First-principles data

r2SCAN+rVV10 gives trigonal CdAs₂O₆(10-12) with a cubic SiC₂N₄(100) overlayer a work of separation per unit area of 0.67 J/m2.
r2SCAN+rVV10 predicts that Fd-3m Si(111) on P-3m1 AgScSe2(10-10) has a work of separation per unit area of 1.91 J/m2 and an interface dipole of -0.13 eV.
r2SCAN+rVV10 predicts that Fd-3m Bi2Ru2O7(100) on Pbca HfO2(010) (remark: this method failed a lab check: work of separation) has a work of separation per unit area of 1.50 J/m2.
r2SCAN+rVV10 gives P-43m Cu3TaTe4(110) on Ia-3d Y3Al5O12(110) a work of separation per unit area of 0.53 J/m2 and an interface dipole of 0.86 eV.
r2SCAN+rVV10 predicts that a film of Al₃Sc(111) on Mo₂C(101) (ζ-Fe2N type) (remark: this method failed its lab check) has an interface separation energy of 3.31 J/m2, a Wad (capped at 2γ_metal) of 3.03 J/m2 and a θc of 0 degrees.
r2SCAN+rVV10 predicts that a film of Au(111) on LiGaO₂(100) (β-NaFeO2 type) (remark: this method failed a lab check: a work of adhesion's change between two substrates) has an interface separation energy of 0.65 J/m2, a Wad (capped at 2γ_metal) of 0.65 J/m2 and a θc of 118 degrees.
r2SCAN+rVV10 predicts that cubic ZnGa₂O₄(100) with a hexagonal Tc(10-10) overlayer (remark: this method failed a lab check: work of separation) has a work of separation per unit area of 2.20 J/m2.
r2SCAN+rVV10 predicts that a film of CoAl(110) on LiAlO₂(100) (γ-LiAlO2 type) (remark: this method failed a lab check: a work of adhesion's change between two substrates) has an interface separation energy of 0.88 J/m2, a Wad (capped at 2γ_metal) of 0.88 J/m2 and a θc of 132 degrees.
r2SCAN+rVV10 predicts that tetragonal NbP(001) with a C15 ZrW₂(100) overlayer (remark: the work of separation and contact potential missed their lab checks) has a work of separation per unit area of 4.01 J/m2 and a contact potential difference Φ(ZrW₂) − Φ(NbP) of -0.43 eV.
r2SCAN+rVV10 gives Pm-3m PbTiO3(100) on P-4m2 AlInP2(001) [zincblende (100)] a work of separation per unit area of 1.85 J/m2, a closest atomic contact across the interface of 1.82 Å and an interface dipole of -1.11 eV.
r2SCAN+rVV10 predicts that SiO₂(101) (I-42d) with a trigonal TiS₂(0001) overlayer has a work of separation per unit area of 0.18 J/m2, a closest atomic contact across the interface of 3.03 Å and an interface dipole of 0.34 eV.
r2SCAN+rVV10 predicts that I41md NbP(001) on R-3c Ba3W2O9(11-20) (remark: this method failed a lab check: work of separation) has a work of separation per unit area of 0.39 J/m2.
r2SCAN+rVV10 gives cubic Cu₃VS₄(100) with a tetragonal Cu₂CdSnS₄(001) overlayer a work of separation per unit area of 0.76 J/m2 and an interface dipole of -0.50 eV.
r2SCAN+rVV10 gives a film of Ni(001) on TiO₂(110) (rutile structure) (remark: this method failed a lab check: a work of adhesion's change between two substrates) an interface separation energy of 1.44 J/m2, a Wad (capped at 2γ_metal) of 1.44 J/m2 and a θc of 120 degrees. Experiment gives Ni on TiO2 a work of adhesion of 1.76 J/m² (liquid metal, sessile drop).
r2SCAN+rVV10 gives I41md NbP(101) on P63/mcm Sc5Si3(0001) (remark: the work of separation and contact potential missed their lab checks) a work of separation per unit area of 2.95 J/m2 and a contact potential difference Φ(NbP) − Φ(Sc₅Si₃) of 2.80 eV.
r2SCAN+rVV10 predicts that cubic C(111) with a rhombohedral LiRhO₂(0001) overlayer has a work of separation per unit area of 0.67 J/m2 and a closest atomic contact across the interface of 2.31 Å.
r2SCAN+rVV10 predicts that cubic PbS(100) with a rhombohedral Ba₂BiSbO₆(01-12) overlayer has a work of separation per unit area of 1.01 J/m2 and an interface dipole of -0.39 eV.
r2SCAN+rVV10 predicts that hexagonal Si₃N₄(0001) with a cubic Si(111) overlayer has a work of separation per unit area of 2.73 J/m2 and an interface dipole of 0.02 eV.
r2SCAN+rVV10 gives trigonal SiO₂(01-11) with a trigonal BaMg₂Sb₂(0001) overlayer a work of separation per unit area of 0.88 J/m2 and an interface dipole of -0.33 eV.
r2SCAN+rVV10 gives Pnnm CuSe2(010) on P3121 GeO2(10-10) (remark: this method failed a lab check: work of separation) a work of separation per unit area of 0.13 J/m2.
r2SCAN+rVV10 gives orthorhombic Zn₂SnO₄(001) [spinel (100)] with a tetragonal ZnSnAs₂(101) overlayer a work of separation per unit area of 0.87 J/m2 and an interface dipole of 1.27 eV.
r2SCAN+rVV10 predicts that cubic Cu₃NbSe₄(100) with a tetragonal La₂O₂Te(102) overlayer has a work of separation per unit area of 0.69 J/m2 and an interface dipole of -1.46 eV.